At the PBE level, C4Hf3Ta (space group Pm-3m, no. 221) shows a ΔE_mix vs. Fm-3m TaC and Fm-3m HfC of -19.48 meV/atom.
At the TPSS level, C4HfTa3 (space group Pm-3m, no. 221) (remark: doubtful: it includes the strain energy of another functional's geometry) shows a ΔE_mix vs. Fm-3m TaC and Fm-3m HfC of -22.17 meV/atom.